| Formula | Case | Theory | Remark | Result |
|---|---|---|---|---|
| low-density a-InGaZnO4 (ρ = 5.24 g/cm³) | O atom (bonded to 3 In and 1 Ga; 3.42 Å from the defect) at an O vacancy holding one H (charge -1; as H on metal; the missing O was bonded to 2 Ga and 1 Zn; nearest metals Zn at 1.5 Å, Ga at 1.7 Å, Ga at 2.1 Å, In at 3.3 Å and In at 3.8 Å) | DFT (r2SCAN) | not checked against measurements; a learned potential made the glass; metals trap two of the electrons, and in HSE06 such forms are almost never as stable as charge +1; without the cell's charged background, about 0.2 eV higher per unit of positive charge; with the core hole its sign may differ | O 1s binding energy shift in the initial-state approximation, relative to the O mean in the pristine film 0.20 eV; initial-state O 1s core-level binding energy shift relative to the same atom in the defect-free structure -0.16 eV |
| amorphous In-Ga-Zn oxide (In:Ga:Zn = 2:1:1) | O atom (bonded to 3 In; 3.10 Å from the defect) at interstitial H (charge -1; as H on metal; nearest metals Zn at 1.6 Å, In at 1.8 Å, In at 3.2 Å, In at 3.4 Å and Ga at 3.5 Å) | DFT (r2SCAN) | not checked against measurements; a learned potential made the glass; usually not the lowest form at this charge; includes a lasting rearrangement of the glass; without the cell's charged background, about 0.2 eV higher per unit of positive charge; with the core hole its sign may differ | O 1s binding energy shift in the initial-state approximation, relative to the O mean in the pristine film -0.06 eV; initial-state O 1s core-level binding energy shift relative to the same atom in the defect-free structure 0.27 eV |
| amorphous-phase In2O3 | O atom (bonded to 4 In; 3.24 Å from the defect) at an O vacancy holding one H (charge +1; as H on metal; the missing O was bonded to 3 In; nearest metals In at 1.9 Å, In at 2.0 Å, In at 2.9 Å, In at 3.6 Å and In at 3.7 Å) | DFT (r2SCAN) | not checked against measurements; a learned potential made the glass; without the cell's charged background, about 0.2 eV higher per unit of positive charge; with the core hole its sign may differ | O 1s binding energy shift in the initial-state approximation, relative to the O mean in the pristine film -0.07 eV; initial-state O 1s core-level binding energy shift relative to the same atom in the defect-free structure 0.11 eV |
| a-In–Ga–Zn–O with cation ratio In:Ga:Zn = 5:1:6 | O atom (bonded to 2 In and 2 Zn; to 1 In and 2 Zn without the defect; 2.80 Å from the defect) at interstitial H (charge -1; as H on metal; nearest metals In at 1.8 Å, Zn at 2.2 Å, Zn at 2.5 Å, Zn at 3.2 Å and In at 3.3 Å) | DFT (r2SCAN) | not checked against measurements; a learned potential made the glass; usually not the lowest form at this charge; without the cell's charged background, about 0.2 eV higher per unit of positive charge; with the core hole its sign may differ | O 1s binding energy shift in the initial-state approximation, relative to the O mean in the pristine film 0.15 eV; initial-state O 1s core-level binding energy shift relative to the same atom in the defect-free structure 0.33 eV |
| gallium zinc oxide (amorphous, 1 Ga per 1 Zn) | O atom (neighbours Zn at 1.96 Å (which has 4 O), Zn at 1.98 Å (4 O), Zn at 2.02 Å (4 O), Zn at 2.09 Å (5 O)), quenched, defect-free, sample ID 2 | DFT (r2SCAN) | not checked against measurements; a learned potential made the glass | O 1s binding energy shift in the initial-state approximation, relative to the O mean in the pristine film -0.32 eV |
| indium zinc oxide (amorphous, 1 In per 2 Zn) | O atom (bonded to 1 In and 3 Zn; 3.05 Å from the defect) at an O vacancy holding one H (charge +1; as H on metal; the missing O was bonded to 1 In and 3 Zn; nearest metals Zn at 1.6 Å, Zn at 2.3 Å, In at 2.3 Å, Zn at 2.9 Å and Zn at 3.6 Å) | DFT (r2SCAN) | not checked against measurements; a learned potential made the glass; includes a lasting rearrangement of the glass; without the cell's charged background, about 0.2 eV higher per unit of positive charge; with the core hole its sign may differ | O 1s binding energy shift in the initial-state approximation, relative to the O mean in the pristine film -0.08 eV; initial-state O 1s core-level binding energy shift relative to the same atom in the defect-free structure -0.10 eV |
| amorphous In-Ga-Zn oxide (In:Ga:Zn = 1:3:2) | O atom (bonded to 1 In and 2 Ga; 3.88 Å from the defect) at an O vacancy (charge +2; the missing O was bonded to 1 In, 1 Ga and 1 Zn; nearest metals Zn at 1.7 Å, Ga at 2.0 Å, In at 2.3 Å, Ga at 2.6 Å and Ga at 2.8 Å) | DFT (r2SCAN) | not checked against measurements; a learned potential made the glass; without the cell's charged background, about 0.2 eV higher per unit of positive charge; with the core hole its sign may differ | O 1s binding energy shift in the initial-state approximation, relative to the O mean in the pristine film 0.71 eV; initial-state O 1s core-level binding energy shift relative to the same atom in the defect-free structure 0.36 eV |
| a-In–Ga–Zn–O with cation ratio In:Ga:Zn = 2:1:2 | interstitial H (charge +1) | DFT (r2SCAN) | not checked against measurements; a learned potential made the glass; without the cell's charged background, about 0.2 eV higher per unit of positive charge; with the core hole its sign may differ; some sites aren't minima in HSE06; some sites include a lasting rearrangement of the glass | initial-state ΔEB(O 1s) (mean for non-hydroxyl O within 4 Å of the defect, referenced to the same atoms in the defect-free cell, averaged over 14 sites) 0.10 eV; minimum over 14 defect sites of the mean initial-state O 1s core-level binding-energy shift of non-hydroxyl O atoms within 4 Å of the defect, relative to the same atoms without the defect -0.04 eV; highest of 14 per-site averages of the initial-state O 1s XPS binding energy shift for non-hydroxyl oxygen within 4 Å of the defect, with respect to the same atoms in its absence 0.22 eV |
| a-In–Ga–Zn–O with cation ratio In:Ga:Zn = 3:1:1 | O atom (bonded to 3 In and 1 Zn; 3.17 Å from the defect) at an O vacancy holding two H (charge 0; as two H on metals; the missing O was bonded to 1 In and 3 Zn; nearest metals Zn at 1.9 Å, Zn at 2.1 Å, In at 2.1 Å, Zn at 2.8 Å and Zn at 3.3 Å) | DFT (r2SCAN) | not checked against measurements; a learned potential made the glass; with the core hole its sign may differ | O 1s binding energy shift in the initial-state approximation, relative to the O mean in the pristine film -0.08 eV; initial-state O 1s core-level binding energy shift relative to the same atom in the defect-free structure -0.05 eV |
| indium zinc oxide (amorphous, 5 In per 1 Zn) | O atom (of a hydroxyl; neighbours In at 2.19 Å (which has 5 O), In at 2.24 Å (6 O), In at 2.32 Å (3 O); H at 1.008 Å; 1.01 Å from the defect) at interstitial H (charge -1; as a hydroxyl; nearest metals In at 2.4 Å, In at 2.6 Å, In at 2.6 Å, In at 2.9 Å and In at 3.0 Å) | DFT (r2SCAN) | not checked against measurements; a learned potential made the glass; it may ionize in a larger cell; metals trap two of the electrons, and in HSE06 such forms are almost never as stable as charge +1; includes a lasting rearrangement of the glass; without the cell's charged background, about 0.2 eV higher per unit of positive charge; with the core hole its sign may differ | O 1s binding energy shift in the initial-state approximation, relative to the O mean in the pristine film 0.86 eV; initial-state O 1s core-level binding energy shift relative to the same atom in the defect-free structure 1.21 eV |
| a-In–Ga–Zn–O with cation ratio In:Ga:Zn = 1:1:2 | O atom (bonded to 1 Ga and 3 Zn; 3.90 Å from the defect) at interstitial H (charge -1; as a hydroxyl; nearest metals Zn at 2.3 Å, Zn at 2.4 Å, In at 2.5 Å, Ga at 2.6 Å and Ga at 2.8 Å) | DFT (r2SCAN) | not checked against measurements; a learned potential made the glass; it may ionize in a larger cell; metals trap two of the electrons, and in HSE06 such forms are almost never as stable as charge +1; without the cell's charged background, about 0.2 eV higher per unit of positive charge; with the core hole its sign may differ | O 1s binding energy shift in the initial-state approximation, relative to the O mean in the pristine film -0.08 eV; initial-state O 1s core-level binding energy shift relative to the same atom in the defect-free structure -0.08 eV |
| a-In–Ga–Zn–O with cation ratio In:Ga:Zn = 3:2:1 | O atom (bonded to 1 In and 2 Ga; 3.62 Å from the defect) at an O vacancy holding two H (charge +2; as one H on metal and a hydroxyl; the missing O was bonded to 2 In and 1 Zn; nearest metals In at 1.9 Å, Zn at 2.3 Å, In at 2.6 Å, Ga at 2.9 Å and Ga at 3.3 Å) | DFT (r2SCAN) | not checked against measurements; a learned potential made the glass; without the cell's charged background, about 0.2 eV higher per unit of positive charge; with the core hole its sign may differ | O 1s binding energy shift in the initial-state approximation, relative to the O mean in the pristine film -0.47 eV; initial-state O 1s core-level binding energy shift relative to the same atom in the defect-free structure 0.01 eV |